{"formula": "(100) orthorhombic VCdO3 surface", "sg": "Pnma", "case": "14.3 Å film", "xc": "r²SCAN+D3(BJ)", "magnetic moment [μB per atom]": 0.20}
{"formula": "trigonal ZnCd5S2Te4", "sg": "P3m1", "case": "neutral Cd_i defect, 48-atom cell", "xc": "DFT (r2SCAN)", "calculated energy separation between the highest filled and lowest empty states [eV]": 0.000}
{"formula": "tetragonal Ga3Al3Cu2Fe4", "sg": "I4/mmm", "xc": "SevenNet-0 (machine-learned potential)", "remark": "doubtful: it relaxed to a cell whose proportions differ from the given one's by over 8%", "shear modulus (VRH average) [GPa]": 34.18, "Young's modulus (Voigt–Reuss–Hill average) [GPa]": 93.46, "frequency of the highest optical mode at Γ in the computed cell [cm-1]": 279.4, "ν_VRH": 0.367, "vL (polycrystal) [km/s]": 4.777, "polycrystalline transverse sound velocity [km/s]": 2.189}
{"formula": "WP2", "sg": "Cmc21", "case": "Li substituting for W, 8.33% Li", "xc": "DFT (PBEsol)", "electronic density of states near the Fermi level (within about 0.4 eV) [states/eV per atom]": 0.215}
{"formula": "orthorhombic SnZnNbTi", "sg": "Pmmm", "case": "neutral v_Nb defect, 32-atom cell, from the pure elements", "xc": "optPBE-vdW", "remark": "doubtful: it includes the strain energy of another functional's geometry", "defect formation energy [eV]": 0.56}
{"formula": "trigonal BeSrSbH", "sg": "P3m1", "case": "neutral Be_i defect, 72-atom cell, from the pure elements", "xc": "DFT (PBEsol)", "remark": "doubtful", "defect formation energy [eV]": 3.33}
{"formula": "triclinic CaSrGe4O10", "sg": "P1", "xc": "DFT (r2SCAN)", "remark": "doubtful", "hole eff. mass (directional harmonic avg.) [m_e]": 2.785, "optical transition energy (median) [eV]": 10.68, "excess enthalpy over a mechanical mixture of P-1 CaGe2O5 and P-1 SrGe2O5 [meV atom⁻¹]": 1.344}
{"formula": "V3Mn", "sg": "Pm-3n", "xc": "vdW-DF3-opt2", "electronic density of states near the Fermi level (within about 0.4 eV) [states/eV per atom]": 1.127}
{"formula": "LaY5As6", "sg": "C2/m", "case": "(010) surface, 6.2 Å film", "xc": "HISS", "electronic density of states near the Fermi level (within about 0.2 eV) [states/eV per atom]": 0.242}
{"formula": "monoclinic Ni2VTe3", "sg": "P21/m", "case": "two-dimensional crystal, 1 layer", "xc": "r²SCAN+D3(BJ)", "electronic density of states near the Fermi level (within about 0.2 eV) [states/eV per atom]": 0.546}
{"formula": "Hf4O", "sg": "Fdd2", "case": "(110) surface, 14.9 Å film", "xc": "SOGGA", "workfunction [eV]": 3.42}
{"formula": "Ru2Ag3AuO10", "sg": "Pmm2", "xc": "r²SCAN+D3(BJ)", "calculated band gap [eV]": 0.00}